At the PET-MAD-S 1.6 (machine-learned potential) level, SiTi (No. 225) (-1.5% biaxial strain in the (001) plane, other dimensions held) shows a lowest optical phonon at the zone centre (negative if imaginary) of 421.0 cm⁻¹.
According to MACE-MPA-0 (machine-learned potential), Mg2TiGeO6 (No. 146) (-2.4% biaxial strain in the (10-10) plane, other dimensions held) has an energy relative to the unstrained cell of 14.21 meV/atom and a mean in-plane stress, positive in tension of -9.681 GPa.
At the PBE+D3(BJ) level, CuInF4 (No. 12) (-1.6% biaxial strain in the (001) plane) shows a volume of 14 Å³/atom.
At the DFT (PBEsol) level, ordered Al0.25Ga0.75P (No. 215) (on the lattice of AlIn3P4) shows a mean electron mass of 0.06 m_e.
At the PET-OMat-S (machine-learned potential) level, A15 Nb3Pt (+1% uniaxial strain along [110]) shows an energy relative to the unstrained cell of 1.136 meV/atom and a uniaxial stress, positive in tension of 2.018 GPa.
According to DFT (PBEsol), ScTiPt2 (Amm2) has a volume of 17 Å³/atom.
At the PET-OMAD-S (machine-learned potential) level, InNbO4 (No. 109) (at 15 GPa) shows an enthalpy relative to the Cmmm structure of 14.75 meV/atom.
At the LAK level, ZrWN2 (P4/mmm) (at 3 GPa) shows a computed band gap of 0.0 eV.